DFT results

At the r²SCAN+rVV10 level, amorphous germanium-antimony-selenium (8 at.% Ge, 40 at.% Sb and 52 at.% Se) (remark: a learned potential made the glass) shows a harmonic specific heat at 100 K of 0.198 J g⁻¹ K⁻¹, a harmonic specific heat at 150 K of 0.227 J g⁻¹ K⁻¹, a harmonic specific heat at 200 K of 0.241 J g⁻¹ K⁻¹, a harmonic specific heat at 250 K of 0.248 J g⁻¹ K⁻¹, a harmonic specific heat at 300 K of 0.251 J g⁻¹ K⁻¹ and a harmonic specific heat at 400 K of 0.256 J g⁻¹ K⁻¹.
According to r²SCAN+rVV10, amorphous Hf23.7Al6.2Ti4.5O65.6 (remark: a learned potential made the glass) has a harmonic specific heat at 500 K of 0.387 J g⁻¹ K⁻¹ and a harmonic specific heat at 600 K of 0.402 J g⁻¹ K⁻¹.